| formula | space group | theory | calculated energy gap [eV] |
|---|---|---|---|
| Cs$_2$LiInAs$_2$ | No. 72 | HSE06 | 1.65 |
| BiAuF$_8$ | No. 11 | r²SCAN+rVV10 | 1.74 |
| K$_2$Ca$_2$Si$_2$O$_7$ | No. 162 | HSE06 | 6.61 |
| NaThON | No. 166 | HSE06 | 2.35 |